Simulation summary

formula  space group  case  method  result
Tl3Sc(AsO4)4  C2/m, monoclinic  -  r2SCAN+rVV10  atomic volume 14 Å3/atom
Al2V4O9  P-3c1  (01-12) surface  r2SCAN meta-GGA  specific surface energy 1.5 J m-2